Simulation summary

Q: What does rev-vdW-DF2 give for Al(CH3CH(CH2)CH3)(Me-amd) adsorbed on Al-terminated Ni2Al3(10-11) (Me-amd: N,N'-dimethylacetamidinate)?
A: The longest C–N bond in the adsorbed species is 1.55 Å.